bare Mo(110) slab, surface Mo atom (bonded to H and 10 Mo, and to C and Al of the adsorbate; 0.1 Å above the adsorbate-free surface's top heavy atom) beside the adsorbed product of the step AlMe2* → AlMe* + Me* (earlier: AlMe3 monomer dissociates at its bond to Me), coverage = 0.89/nm2 by r2SCAN+rVV10 (remark: the product may have lower forms) -> molybdenum–hydrogen bond length 2.12 angstrom, minimum Mo–Mo bond length 2.70 angstrom, longest Mo–Mo bond 3.25 angstrom, d(Mo–C_ads) 2.43 angstrom, d(Mo–Al_ads) 2.69 angstrom